Within r²SCAN+rVV10, initially bare CoSi2(111), ending in a Si-Co-Si trilayer, after adsorbing 16.4 Br per nm² (1.10 nm² cell) (remark: a rebuilt layer, which a real surface needn't reach; from a provisional projection; r2SCAN+rVV10's magnetism here may be an artefact) is found to have an ICOHP_avg,before of retained Co–Si back bonds for surface Co that ends up bonded to 1 added Br of -1.91 eV and a post-modification mean ICOHP of surviving back bonds to Si at surface Co bonded to 1 added Br of -2.11 eV.

a rearranged form of amorphous SiO2 with OH, after adsorbing 0.7 HCl per nm² (1.45 nm² cell) was studied in r²SCAN+rVV10 (remark: a rebuilt layer, which a real surface needn't reach; from a provisional projection; one patch of a glass that a learned potential made), where its ICOHP_avg,before of retained O–Si back bonds for surface O that ends up bonded to 1 added H equals -8.69 eV and its post-modification mean ICOHP of surviving back bonds to Si at surface O bonded to 1 added H equals -8.96 eV.